First-principles data

Task: estimate the PBEsol result for MgHfNi2 in Fm-3m.
Answer: N(E) within ~0.2 eV of E_F 0.658 states/eV per atom, mean Fermi speed 5.164 10⁵ m/s, Hill shear modulus 57.89 GPa, VRH-averaged elastic modulus E 152.4 GPa, elastic modulus C11 193.2 GPa and elastic modulus C12 110.7 GPa

Task: estimate the HSE06 result for In2SnSTe2 in P3m1.
Answer: N(E) within ~0.2 eV of E_F 0.057 states/eV per atom, Hill shear modulus 13.12 GPa, VRH-averaged elastic modulus E 34.49 GPa, elastic modulus C11 61.28 GPa, elastic modulus C12 33.59 GPa and elastic modulus C13 22.30 GPa

Task: estimate the r²SCAN+SOC result for dititanium oxide in Pnnm.
Answer: N(E) within ~0.2 eV of E_F 0.339 states/eV per atom

Task: estimate the WC result for Ti2NbMg in P4/mmm (at the lattice parameters of Ti2NbIn).
Answer: N(E) within ~0.2 eV of E_F 1.237 states/eV per atom and mean Fermi speed 2.706 10⁵ m/s